First-principles data

KCaBr<sub>3</sub>(11-20) [R-3, No. 148], film 7.6 angstroms in thickness by r2SCAN -> IP 7.04 eV